DFT results

Task: estimate the DFT (PBEsol) result for rock salt PbSe (+1.2% [001] uniaxial strain).
Answer: E_strain 1.614 meV/atom and uniaxial stress (tension positive) 1.515 GPa

Task: estimate the MEAM (force field) result for body-centered cubic V (+1% equibiaxial strain in (001)).
Answer: E_strain 1.973 meV/atom and ⟨σ∥⟩ (tension positive) 2.259 GPa

Task: estimate the TPSS result for wurtzite InN ((0001) biaxial strain, ε∥ = +2.4%, ε⊥ = 0).
Answer: E_strain 15.16 meV/atom and ⟨σ∥⟩ (tension positive) 6.560 GPa

Task: estimate the DFT (r2SCAN) result for Al3 B1 N2 P2 [P-4m2, tetragonal] (+1.6% [001] uniaxial strain).
Answer: E_strain 1.563 meV/atom and uniaxial stress (tension positive) 2.581 GPa

Q: What does PET-OMat-S (machine-learned potential) give for gamma-ZrH [P42/mmc, tetragonal] (shear strain of +1.5% between the [001] and [100] directions)?
A: The E_strain is 0.457 meV/atom and the tangential stress is 0.684 GPa.

Task: estimate the CHGNet 0.3.0 (machine-learned potential) result for hcp Ag (under uniaxial strain of +3% in the [1-100] direction, other dimensions fixed).
Answer: E_strain 4.955 meV/atom and uniaxial stress (tension positive) 2.836 GPa

Q: What does GFN1-xTB (tight binding) give for Pd [Fm-3m, cubic] (+2.25% equibiaxial strain in (001))?
A: The E_strain is -0.446 meV/atom and the ⟨σ∥⟩ (tension positive) is 0.728 GPa.

Task: estimate the revPBE+D3(BJ) result for hexagonal close-packed Li (under uniaxial strain of +3% in the [0001] direction, other dimensions fixed) (remark: doubtful: the k-mesh, or the interpolation on it, may be too coarse).
Answer: E_strain 1.498 meV/atom and uniaxial stress (tension positive) 1.251 GPa